DFT results

Calculations on gaseous FeCpEt(CO) (name: carbonyl(cyclopentadienyl)(ethyl)iron) with PBE0-D3(BJ)//ωB97X-D3(BJ) (remark: a ground state's spin is unsure) yield an electronic energy of the triplet relative to the singlet of -0.03 eV.

With B2GP-PLYP-D3(BJ)//ωB97X-D3(BJ), we obtain for gaseous WHCl4⁺ (singlet, cation of: tetrachlorohydridotungsten) an electronic energy of the triplet relative to the singlet of 0.89 eV.

Calculations on gaseous IrFCl3⁺ (singlet, cation of: trichlorofluoroiridium) with ωB97M-V//ωB97X-D3(BJ) yield an electronic energy of the triplet relative to the singlet of 0.31 eV.

Calculations on gaseous IrBr4⁺ (singlet, cation of: iridium tetrabromide) with PBE0-D3(BJ)//ωB97X-D3(BJ) yield an electronic energy of the triplet relative to the singlet of 0.43 eV.

Calculations on gaseous RuBr(CO)2⁺ (singlet, cation of: bromodicarbonylruthenium) with ωB97M-V//ωB97X-D3(BJ) yield an electronic energy of the triplet relative to the singlet of 0.32 eV.

With PBE0-D3(BJ)//ωB97X-D3(BJ), we obtain for gaseous HfCp2F⁻ (singlet, anion of: bis(cyclopentadienyl)fluorohafnium) an electronic energy of the triplet relative to the singlet of 0.29 eV.

Calculations on gaseous IrOBr4⁺ (singlet, rearranged, cation of: tetrabromooxoiridium) with ωB97M-V//ωB97X-D3(BJ) yield an electronic energy of the triplet relative to the singlet of 0.56 eV.

Calculations on gaseous ZrCl(OH)2⁻ (singlet, anion of: chlorodihydroxozirconium) with B2GP-PLYP-D3(BJ)//ωB97X-D3(BJ) yield an electronic energy of the triplet relative to the singlet of 0.61 eV.

Calculations on gaseous Ru(allyl)(CO)⁺ (singlet, cation of: (allyl)(carbonyl)ruthenium) with B2GP-PLYP-D3(BJ)//ωB97X-D3(BJ) yield an electronic energy of the triplet relative to the singlet of 0.52 eV.

Calculations on gaseous PtBr3⁻ (singlet, anion of: platinum tribromide) with B2GP-PLYP-D3(BJ)//ωB97X-D3(BJ) yield an electronic energy of the triplet relative to the singlet of 0.46 eV.

Calculations on gaseous SeOF⁻ (singlet, anion of: fluorooxoselenium) with r²SCAN-D4//ωB97X-D3(BJ) yield an electronic energy of the triplet relative to the singlet of 0.15 eV.

Calculations on gaseous ReOCl2⁻ (singlet, anion of: dichlorooxorhenium) with ωB97M-V//ωB97X-D3(BJ) yield an electronic energy of the triplet relative to the singlet of 0.21 eV.

Calculations on gaseous Rh(cod)⁻ (singlet, anion of: (1,5-cyclooctadiene)rhodium) with PBE0-D3(BJ)//ωB97X-D3(BJ) (remark: a ground state's spin is unsure) yield an electronic energy of the triplet relative to the singlet of -0.18 eV.

With r²SCAN-D4//ωB97X-D3(BJ), we obtain for gaseous HfMeCl (name: chloro(methyl)hafnium) an electronic energy of the triplet relative to the singlet of 0.22 eV.

With PBE0-D3(BJ)//ωB97X-D3(BJ), we obtain for gaseous IrHCl3⁺ (singlet, cation of: trichlorohydridoiridium) an electronic energy of the triplet relative to the singlet of 0.54 eV.

Calculations on gaseous HfCp(NH2) (name: amido(cyclopentadienyl)hafnium) with r²SCAN-D4//ωB97X-D3(BJ) yield an electronic energy of the triplet relative to the singlet of 0.01 eV.

With ωB97M-V//ωB97X-D3(BJ), we obtain for gaseous ZrCl2(NMe2)⁻ (singlet, anion of: dichloro(dimethylamido)zirconium) an electronic energy of the triplet relative to the singlet of 0.25 eV.

With B2GP-PLYP-D3(BJ)//ωB97X-D3(BJ), we obtain for gaseous HfI3⁻ (singlet, anion of: hafnium triiodide) (remark: a ground state's spin is unsure) an electronic energy of the triplet relative to the singlet of 0.09 eV.

With PBE0-D3(BJ)//ωB97X-D3(BJ), we obtain for gaseous Ta(NtBu)(NEt2) (name: (tert-butylimido)(diethylamido)tantalum) an electronic energy of the triplet relative to the singlet of 0.33 eV.

Calculations on gaseous Rh(NMe2)2⁻ (singlet, anion of: bis(dimethylamido)rhodium) with PBE0-D3(BJ)//ωB97X-D3(BJ) (remark: a ground state's spin is unsure) yield an electronic energy of the triplet relative to the singlet of 0.00 eV.

With r²SCAN-D4//ωB97X-D3(BJ), we obtain for gaseous Rh(CO)(CNMe)⁺ (singlet, cation of: carbonyl(methyl isocyanide)rhodium) (remark: a ground state's spin is unsure) an electronic energy of the triplet relative to the singlet of 0.16 eV.

With B2GP-PLYP-D3(BJ)//ωB97X-D3(BJ), we obtain for gaseous IrMeF⁺ (singlet, rearranged, cation of: fluoro(methyl)iridium) an electronic energy of the triplet relative to the singlet of 1.00 eV.

With B2GP-PLYP-D3(BJ)//ωB97X-D3(BJ), we obtain for gaseous Zr(MeCp)2(OMe)⁻ (singlet, anion of: methoxobis(methylcyclopentadienyl)zirconium) (remark: more diffuse functions might bind the anion more) an electronic energy of the triplet relative to the singlet of 0.43 eV.

With PBE0-D3(BJ)//ωB97X-D3(BJ), we obtain for gaseous HfCp(NMe2) (name: (cyclopentadienyl)(dimethylamido)hafnium) an electronic energy of the triplet relative to the singlet of 0.05 eV.

Calculations on gaseous RuHF3 (name: trifluorohydridoruthenium) with r²SCAN-D4//ωB97X-D3(BJ) (remark: a ground state's spin is unsure) yield an electronic energy of the triplet relative to the singlet of -0.10 eV.

Calculations on gaseous Os(OH)3⁻ (singlet, anion of: trihydroxoosmium) with B2GP-PLYP-D3(BJ)//ωB97X-D3(BJ) (remark: a ground state's spin is unsure) yield an electronic energy of the triplet relative to the singlet of 0.28 eV and an electronic energy of the quintet relative to the singlet of 0.56 eV.

With B2GP-PLYP-D3(BJ)//ωB97X-D3(BJ), we obtain for gaseous Ta(NMe2)2⁺ (singlet, cation of: bis(dimethylamido)tantalum) (remark: a ground state's spin is unsure) an electronic energy of the triplet relative to the singlet of 0.01 eV.

Calculations on gaseous Hf(MeCp)Me (name: methyl(methylcyclopentadienyl)hafnium) with B2GP-PLYP-D3(BJ)//ωB97X-D3(BJ) yield an electronic energy of the triplet relative to the singlet of 0.14 eV.

Calculations on gaseous Ru(CO)3 (name: tricarbonylruthenium) with B2GP-PLYP-D3(BJ)//ωB97X-D3(BJ) yield an electronic energy of the triplet relative to the singlet of 0.63 eV.

Calculations on gaseous OsOF⁺ (singlet, cation of: fluorooxoosmium) with r²SCAN-D4//ωB97X-D3(BJ) (remark: a ground state's spin is unsure) yield an electronic energy of the triplet relative to the singlet of -0.13 eV.

With PBE0-D3(BJ)//ωB97X-D3(BJ), we obtain for gaseous Zn(NHMe)⁺ (singlet, cation of: (methylamido)zinc) (remark: a ground state's spin is unsure; the ion is at best metastable) an electronic energy of the triplet relative to the singlet of 0.07 eV.

Calculations on gaseous Ta(NEtMe)3 (name: tris(ethylmethylamido)tantalum) with ωB97M-V//ωB97X-D3(BJ) yield an electronic energy of the triplet relative to the singlet of 0.21 eV.